Relaxed structures from a DFT study of Fe on Zn's site at the perfect screw dislocation in ZnSe (F-43m)

They can include metastable forms and reference structures, such as a clean host or a free molecule. Learned potentials proposed many of the starting structures, and made any amorphous part.

The defect in the dipole's cell (FeSe288Zn287, net moment 4 μB), relaxed in r2SCAN:
576
Lattice="21.2817 -19.6264 2.0022 20.5827 19.6264 -2.0039 0 0 16.0278" pbc="T T T"
Zn 30.056 10.229 -0.953
Se 13.786 9.345 -0.822
Zn 13.804 6.889 -0.695
Zn 27.726 7.003 -0.698
Se 27.726 9.452 -0.73
Zn 16.103 10.161 -0.66
Se 16.097 12.613 -0.676
Se 20.755 9.394 -0.564
Zn 23.063 10.236 -0.584
Zn 18.404 13.448 -0.553
Zn 25.373 13.522 -0.625
Se 18.458 6.094 -0.519
Se 25.419 6.177 -0.519
Zn 20.761 6.941 -0.478
Se 23.061 12.69 -0.548
Se 18.386 15.899 -0.427
Zn 20.683 16.746 -0.377
Zn 18.486 3.641 -0.326
Zn 25.441 3.733 -0.314
Se 23.154 2.872 -0.246
Se 20.599 19.195 -0.111
Se 20.982 -0.427 0.085
Zn 16.349 0.348 0.068
Zn 23.27 0.432 0.107
Se 14.086 -0.51 0.166
Se 27.84 -0.38 0.195
Zn 21.041 -2.876 0.338
Se 5.66 2.919 0.307
Se 25.708 -3.643 0.436
Zn 35.903 3.581 0.432
Zn 14.107 -2.931 0.543
Zn 28.039 -2.852 0.549
Zn 7.93 3.797 0.584
Se 33.608 2.719 0.653
Se 7.962 6.225 0.715
Se 30.394 -6.936 0.805
Zn 11.803 -6.172 0.91
Se 11.8 -3.734 0.937
Zn 31.237 6.929 0.913
Zn 32.729 -6.17 1.037
Se 32.734 -3.732 0.987
Se 10.292 9.394 0.954
Se 31.226 9.385 1.013
Zn 10.309 6.939 1.06
Se 9.467 -6.942 1.161
Zn 12.622 10.176 1.154
Se 12.679 2.726 1.32
Se 14.967 6.053 1.343
Se 28.907 6.184 1.283
Zn 26.552 10.271 1.287
Zn 14.929 13.422 1.318
Zn 7.102 -2.856 1.426
Zn 35.038 -2.938 1.39
Se 17.271 9.349 1.36
Se 24.239 9.438 1.412
Zn 19.58 10.19 1.435
Se 19.577 12.644 1.449
Se 26.554 12.724 1.354
Se 4.773 -3.645 1.533
Zn 14.982 3.586 1.532
Zn 28.907 3.743 1.471
Se 21.938 6.139 1.536
Zn 17.277 6.893 1.463
Zn 24.24 6.986 1.48
Zn 21.883 13.485 1.467
Se 21.862 15.94 1.607
Se 35.039 -0.511 1.725
Se 19.676 2.833 1.71
Se 26.621 2.903 1.703
Zn 21.968 3.69 1.728
Se 6.891 -0.378 1.814
Zn 2.294 0.434 1.902
Zn 37.297 0.354 1.877
Se 17.521 -0.471 2.093
Se 24.466 -0.381 2.139
Zn 12.791 0.288 2.074
Zn 19.798 0.391 2.052
Zn 26.765 0.485 2.212
Zn 8.996 0.633 2.246
Se 20.021 -16.795 2.261
Zn 22.31 -15.934 2.254
Zn 4.484 3.743 2.323
Se 22.287 -13.486 2.44
Se 22.223 -3.68 2.36
Zn 17.569 -2.917 2.369
Zn 24.526 -2.833 2.409
Se 37.127 2.782 2.376
Zn 17.625 -12.735 2.506
Zn 24.587 -12.635 2.503
Zn 19.931 -9.434 2.533
Se 19.932 -6.98 2.512
Zn 22.237 -6.134 2.501
Se 15.276 -3.762 2.538
Se 15.317 -13.579 2.625
Se 17.624 -10.28 2.603
Se 24.588 -10.185 2.562
Se 26.903 -6.897 2.616
Zn 15.283 -6.205 2.637
Se 29.236 -3.623 2.608
Se 9.142 3.006 2.613
Zn 26.899 -9.348 2.688
Se 31.667 -0.434 2.731
Zn 12.972 -9.458 2.809
Zn 29.227 -6.082 2.769
Zn 32.413 3.623 2.782
Se 12.967 -7.009 2.883
Zn 31.589 -2.835 2.948
Se 32.407 6.08 2.868
Zn 10.651 -2.853 2.968
Se 33.893 -7.001 3.075
Se 11.476 6.089 3.111
Zn 30.055 10.231 3.051
Zn 8.3 -6.097 3.202
Se 10.779 -0.453 3.227
Zn 11.525 3.629 3.226
Se 13.786 9.345 3.187
Zn 13.804 6.889 3.313
Zn 27.718 7.014 3.287
Se 27.723 9.46 3.269
Zn 16.104 10.159 3.349
Se 16.1 12.61 3.333
Se 36.201 -3.758 3.411
Se 8.306 -3.633 3.371
Se 30.102 2.864 3.442
Se 20.756 9.393 3.443
Zn 23.064 10.235 3.421
Zn 25.374 13.522 3.38
Se 18.458 6.093 3.489
Se 25.414 6.18 3.481
Zn 20.762 6.94 3.527
Se 23.062 12.69 3.458
Zn 18.406 13.445 3.454
Zn 38.496 -2.919 3.589
Zn 3.583 -2.848 3.57
Se 16.191 2.782 3.59
Se 18.388 15.897 3.581
Zn 20.685 16.745 3.631
Zn 18.485 3.64 3.679
Zn 25.431 3.734 3.679
Zn 33.756 0.269 3.766
Se 23.143 2.875 3.752
Se 38.438 -0.473 3.871
Se 3.461 -0.396 3.873
Zn 40.715 0.39 3.923
Zn 5.718 0.498 3.867
Se 20.602 19.193 3.896
Se 20.966 -0.43 4.081
Zn 16.349 0.347 4.073
Zn 23.245 0.432 4.081
Se 23.484 -16.751 4.237
Se 14.086 -0.51 4.172
Zn 18.835 -15.984 4.297
Zn 21.039 -2.878 4.341
Se 27.987 -0.332 4.251
Se 5.66 2.92 4.314
Se 18.742 -3.728 4.383
Se 25.716 -3.633 4.441
Fe 30.324 0.519 4.414
Zn 35.918 3.588 4.433
Se 18.809 -13.532 4.488
Se 25.761 -13.44 4.508
Zn 21.111 -12.683 4.454
Se 21.108 -10.231 4.532
Se 23.416 -6.93 4.516
Zn 18.757 -6.178 4.514
Zn 14.107 -2.931 4.549
Zn 28.032 -2.799 4.547
Zn 16.453 -9.47 4.622
Zn 23.414 -9.384 4.558
Se 16.452 -7.019 4.629
Zn 25.727 -6.09 4.594
Se 33.63 2.71 4.645
Zn 7.93 3.798 4.592
Zn 14.152 -12.747 4.662
Zn 28.064 -12.602 4.701
Se 28.07 -10.159 4.711
Se 7.962 6.226 4.723
Se 14.138 -10.291 4.784
Se 30.393 -6.935 4.809
Zn 30.404 -9.391 4.923
Zn 11.802 -6.171 4.916
Se 11.8 -3.733 4.943
Zn 31.232 6.938 4.91
Zn 32.725 -6.167 5.046
Se 32.725 -3.722 4.992
Se 10.292 9.396 4.961
Se 31.224 9.392 5.018
Zn 10.309 6.94 5.067
Se 9.466 -6.94 5.167
Zn 12.621 10.179 5.162
Se 12.68 2.727 5.327
Se 28.894 6.212 5.27
Zn 26.551 10.271 5.292
Zn 14.93 13.421 5.324
Zn 7.103 -2.855 5.433
Zn 35.031 -2.942 5.409
Zn 28.877 3.779 5.382
Se 14.967 6.053 5.351
Se 17.273 9.348 5.368
Se 24.239 9.438 5.418
Zn 19.581 10.189 5.442
Se 26.554 12.725 5.36
Se 4.774 -3.645 5.54
Zn 14.982 3.585 5.539
Se 21.938 6.139 5.542
Zn 17.278 6.892 5.471
Zn 24.24 6.986 5.482
Se 19.578 12.643 5.457
Zn 21.885 13.484 5.474
Se 21.863 15.939 5.614
Se 34.988 -0.508 5.744
Se 19.674 2.832 5.716
Se 26.601 2.907 5.693
Zn 21.964 3.689 5.731
Se 6.892 -0.378 5.821
Zn 37.264 0.348 5.896
Zn 2.296 0.434 5.909
Se 17.52 -0.472 6.099
Se 24.398 -0.397 6.125
Zn 12.792 0.288 6.081
Zn 19.796 0.39 6.056
Zn 26.663 0.465 6.112
Se 20.02 -16.796 6.27
Zn 22.309 -15.935 6.262
Zn 8.997 0.633 6.252
Zn 4.484 3.744 6.331
Se 22.286 -13.487 6.447
Se 22.214 -3.687 6.366
Zn 17.569 -2.917 6.376
Zn 24.517 -2.846 6.41
Se 37.122 2.778 6.385
Zn 17.629 -12.734 6.513
Zn 24.586 -12.636 6.51
Zn 19.931 -9.435 6.54
Se 19.929 -6.982 6.519
Zn 22.234 -6.139 6.507
Se 15.276 -3.762 6.544
Se 15.32 -13.575 6.631
Se 17.624 -10.279 6.61
Se 24.587 -10.186 6.569
Se 26.899 -6.899 6.623
Zn 15.283 -6.205 6.643
Se 29.211 -3.635 6.608
Se 31.578 -0.388 6.617
Se 9.142 3.007 6.62
Zn 26.898 -9.35 6.694
Zn 32.457 3.643 6.733
Zn 12.972 -9.456 6.815
Zn 29.226 -6.099 6.776
Se 12.967 -7.008 6.889
Zn 31.532 -2.844 6.925
Se 32.407 6.095 6.866
Zn 10.651 -2.852 6.975
Se 33.893 -6.996 7.08
Se 11.477 6.089 7.118
Zn 30.054 10.233 7.058
Zn 8.3 -6.096 7.208
Se 10.78 -0.453 7.234
Zn 11.526 3.629 7.234
Se 13.787 9.346 7.193
Zn 13.805 6.89 7.32
Zn 27.714 7.017 7.29
Se 27.722 9.463 7.276
Se 16.099 12.611 7.34
Se 36.203 -3.76 7.417
Se 8.306 -3.632 7.378
Se 30.071 3.037 7.411
Zn 16.104 10.16 7.356
Zn 23.065 10.235 7.428
Zn 25.375 13.522 7.388
Se 18.459 6.093 7.496
Se 25.412 6.182 7.487
Zn 20.763 6.939 7.535
Se 20.757 9.392 7.451
Se 23.063 12.689 7.466
Zn 18.406 13.445 7.461
Zn 38.499 -2.92 7.595
Zn 3.584 -2.849 7.577
Se 16.192 2.781 7.598
Se 18.388 15.896 7.587
Zn 20.685 16.744 7.637
Zn 18.486 3.639 7.688
Zn 25.422 3.737 7.671
Zn 33.728 0.347 7.77
Zn 29.874 0.681 7.799
Se 23.138 2.875 7.759
Se 38.438 -0.475 7.872
Se 3.462 -0.397 7.88
Zn 40.715 0.389 7.927
Zn 5.719 0.498 7.874
Se 20.601 19.192 7.901
Se 20.958 -0.432 8.09
Zn 16.349 0.347 8.08
Zn 23.234 0.436 8.094
Se 23.484 -16.752 8.245
Se 14.086 -0.51 8.179
Se 27.808 -0.385 8.217
Zn 18.834 -15.988 8.306
Zn 21.036 -2.88 8.349
Se 5.66 2.92 8.321
Se 18.74 -3.729 8.39
Zn 35.91 3.583 8.438
Se 18.807 -13.536 8.495
Se 25.761 -13.44 8.515
Zn 21.109 -12.687 8.462
Se 21.105 -10.234 8.54
Se 23.41 -6.936 8.524
Zn 18.757 -6.179 8.521
Se 25.703 -3.645 8.45
Zn 16.455 -9.468 8.628
Zn 23.412 -9.389 8.566
Se 16.452 -7.018 8.636
Zn 25.72 -6.101 8.605
Zn 14.107 -2.931 8.556
Zn 28.032 -2.856 8.57
Se 33.601 2.728 8.638
Zn 7.931 3.798 8.598
Zn 14.154 -12.739 8.666
Zn 28.064 -12.601 8.708
Se 28.071 -10.157 8.718
Se 7.963 6.226 8.729
Se 14.139 -10.286 8.79
Se 30.395 -6.932 8.817
Zn 30.405 -9.389 8.931
Zn 11.802 -6.17 8.923
Zn 31.236 6.94 8.922
Zn 32.721 -6.136 9.039
Se 11.8 -3.733 8.95
Se 32.706 -3.687 8.974
Se 10.293 9.397 8.968
Se 31.226 9.394 9.025
Zn 10.31 6.941 9.073
Se 9.466 -6.938 9.174
Zn 12.619 10.189 9.162
Se 12.681 2.727 9.334
Se 28.89 6.235 9.284
Zn 26.552 10.272 9.301
Zn 14.925 13.432 9.326
Zn 7.104 -2.855 9.44
Zn 35.023 -2.916 9.398
Zn 28.847 3.813 9.439
Se 14.969 6.053 9.357
Se 17.274 9.348 9.375
Se 24.24 9.438 9.426
Zn 19.582 10.188 9.45
Se 26.555 12.725 9.368
Se 4.775 -3.646 9.547
Zn 14.984 3.585 9.547
Zn 17.279 6.892 9.478
Zn 24.241 6.987 9.492
Se 19.579 12.643 9.464
Zn 21.885 13.484 9.481
Se 21.939 6.139 9.551
Se 21.864 15.938 9.62
Se 34.982 -0.491 9.728
Se 19.675 2.832 9.725
Se 26.588 2.917 9.7
Zn 21.965 3.69 9.742
Se 6.894 -0.378 9.827
Zn 37.256 0.346 9.892
Zn 2.295 0.433 9.915
Se 17.518 -0.472 10.108
Se 24.391 -0.396 10.136
Zn 12.794 0.289 10.089
Zn 19.794 0.39 10.068
Zn 26.645 0.498 10.166
Se 20.018 -16.798 10.278
Zn 22.308 -15.937 10.27
Zn 9 0.633 10.258
Zn 4.484 3.742 10.338
Se 22.211 -3.687 10.374
Zn 17.568 -2.917 10.384
Zn 24.514 -2.848 10.422
Se 37.114 2.778 10.39
Se 22.285 -13.488 10.455
Zn 17.625 -12.737 10.52
Zn 24.586 -12.637 10.518
Zn 19.929 -9.437 10.547
Se 19.927 -6.984 10.526
Zn 22.232 -6.14 10.515
Se 15.314 -13.579 10.636
Se 17.622 -10.282 10.617
Se 24.587 -10.187 10.576
Se 26.9 -6.9 10.631
Se 15.275 -3.762 10.551
Se 29.232 -3.635 10.622
Se 9.143 3.007 10.626
Zn 26.898 -9.352 10.702
Zn 15.283 -6.205 10.65
Se 31.677 -0.428 10.682
Zn 12.973 -9.454 10.822
Zn 29.228 -6.097 10.786
Zn 32.437 3.633 10.769
Se 12.967 -7.007 10.897
Se 32.407 6.088 10.875
Zn 10.652 -2.852 10.982
Zn 31.569 -2.833 10.973
Se 33.888 -6.985 11.075
Se 11.477 6.09 11.124
Zn 30.057 10.233 11.067
Zn 8.301 -6.095 11.217
Se 10.782 -0.453 11.242
Zn 11.526 3.63 11.24
Se 13.785 9.349 11.194
Zn 13.804 6.892 11.324
Zn 27.714 7.026 11.313
Se 27.722 9.468 11.288
Se 16.097 12.615 11.34
Se 36.195 -3.749 11.412
Se 8.307 -3.632 11.386
Se 30.068 3.011 11.41
Zn 16.102 10.163 11.359
Zn 23.066 10.234 11.437
Zn 25.375 13.52 11.397
Se 18.461 6.093 11.504
Se 25.413 6.184 11.499
Zn 20.765 6.939 11.545
Se 20.758 9.392 11.459
Se 23.062 12.689 11.474
Zn 18.404 13.448 11.466
Zn 38.492 -2.916 11.598
Zn 3.585 -2.85 11.584
Se 16.195 2.782 11.606
Se 18.387 15.899 11.589
Zn 20.684 16.745 11.642
Zn 18.489 3.64 11.698
Zn 25.421 3.742 11.694
Zn 33.712 0.299 11.834
Zn 29.928 0.634 11.759
Se 23.14 2.875 11.77
Se 38.436 -0.471 11.871
Se 3.464 -0.398 11.885
Zn 40.713 0.39 11.93
Zn 5.72 0.497 11.88
Se 20.604 19.194 11.903
Se 20.957 -0.432 12.101
Zn 16.353 0.347 12.092
Zn 23.233 0.434 12.11
Se 14.089 -0.509 12.188
Se 27.829 -0.377 12.211
Se 23.484 -16.753 12.252
Zn 18.826 -15.989 12.312
Se 5.661 2.919 12.328
Se 18.74 -3.729 12.398
Zn 21.035 -2.88 12.358
Zn 35.905 3.583 12.45
Se 18.804 -13.537 12.502
Se 25.76 -13.442 12.522
Zn 21.107 -12.687 12.468
Se 21.104 -10.235 12.547
Se 23.41 -6.936 12.53
Zn 18.756 -6.179 12.528
Se 25.704 -3.645 12.457
Zn 16.454 -9.469 12.636
Zn 23.411 -9.39 12.573
Se 16.451 -7.019 12.643
Zn 25.721 -6.102 12.612
Zn 14.108 -2.93 12.564
Zn 28.032 -2.854 12.571
Zn 7.931 3.797 12.605
Zn 14.154 -12.742 12.675
Zn 28.064 -12.603 12.715
Se 28.07 -10.16 12.726
Se 33.606 2.72 12.657
Se 7.962 6.225 12.736
Se 14.138 -10.288 12.797
Se 30.396 -6.938 12.825
Zn 30.404 -9.392 12.939
Zn 11.803 -6.17 12.931
Zn 31.24 6.935 12.934
Se 11.801 -3.732 12.958
Se 32.722 -3.716 13.005
Se 10.292 9.395 12.976
Se 31.227 9.39 13.034
Zn 32.728 -6.157 13.055
Zn 10.309 6.939 13.081
Se 9.467 -6.938 13.182
Zn 12.622 10.178 13.172
Se 12.68 2.727 13.341
Se 28.897 6.22 13.293
Zn 26.553 10.269 13.316
Zn 14.929 13.424 13.334
Zn 7.103 -2.856 13.447
Zn 35.03 -2.924 13.411
Se 14.967 6.055 13.362
Se 17.271 9.351 13.38
Se 24.241 9.437 13.436
Se 26.555 12.723 13.378
Zn 28.866 3.793 13.454
Zn 17.277 6.894 13.483
Zn 24.243 6.985 13.506
Zn 19.58 10.191 13.455
Se 19.576 12.645 13.47
Zn 21.883 13.486 13.488
Se 4.774 -3.647 13.555
Zn 14.982 3.587 13.553
Se 21.942 6.138 13.561
Se 21.861 15.94 13.627
Se 19.68 2.832 13.735
Se 26.598 2.914 13.711
Se 35.004 -0.502 13.758
Se 6.891 -0.379 13.835
Zn 21.972 3.688 13.757
Zn 37.27 0.35 13.899
Zn 2.297 0.434 13.92
Se 17.526 -0.47 14.119
Se 24.406 -0.395 14.144
Zn 12.792 0.288 14.095
Zn 19.804 0.391 14.085
Zn 26.666 0.494 14.175
Se 20.016 -16.797 14.283
Zn 22.306 -15.936 14.276
Zn 8.996 0.632 14.267
Zn 4.484 3.743 14.344
Se 22.214 -3.686 14.381
Zn 17.57 -2.916 14.392
Zn 24.518 -2.847 14.431
Se 37.116 2.78 14.399
Se 22.284 -13.488 14.461
Zn 17.624 -12.736 14.527
Zn 24.585 -12.637 14.524
Se 19.928 -6.983 14.533
Zn 22.233 -6.139 14.522
Se 15.315 -13.578 14.645
Se 17.622 -10.281 14.624
Se 24.587 -10.187 14.583
Zn 19.929 -9.436 14.554
Se 26.901 -6.899 14.638
Se 15.277 -3.762 14.559
Se 29.235 -3.633 14.625
Se 9.142 3.006 14.634
Zn 26.898 -9.351 14.709
Zn 15.284 -6.205 14.658
Se 31.695 -0.443 14.74
Zn 12.974 -9.455 14.83
Zn 29.23 -6.094 14.791
Zn 32.451 3.622 14.779
Se 12.968 -7.008 14.904
Se 32.41 6.082 14.886
Zn 10.651 -2.853 14.99
Zn 31.578 -2.844 14.988
Se 33.894 -6.999 15.089
Se 11.476 6.089 15.131
Zn 8.301 -6.097 15.224
Se 10.78 -0.453 15.248
Zn 11.525 3.629 15.247
Se 36.206 -3.758 15.422
Se 8.306 -3.633 15.393
Se 30.084 2.997 15.427
Zn 38.499 -2.917 15.606
Zn 3.582 -2.849 15.59
Se 16.192 2.783 15.611
Zn 29.953 0.62 15.825
Se 38.451 -0.471 15.876
Se 3.46 -0.396 15.893
Zn 33.726 0.305 15.855
Zn 40.725 0.392 15.936
Zn 5.717 0.497 15.888
Se 23.485 -16.752 16.257
Zn 18.827 -15.987 16.32
Se 18.745 -3.726 16.405
Se 18.805 -13.535 16.509
Se 25.76 -13.441 16.528
Zn 21.108 -12.686 16.475
Se 23.411 -6.935 16.537
Zn 18.758 -6.177 16.536
Se 21.105 -10.233 16.553
Zn 16.455 -9.468 16.643
Zn 23.412 -9.388 16.579
Zn 25.721 -6.099 16.618
Zn 14.153 -12.743 16.684
Zn 28.064 -12.603 16.721
Se 28.07 -10.159 16.732
Se 16.453 -7.018 16.651
Se 14.139 -10.288 16.805
Zn 30.403 -9.391 16.945
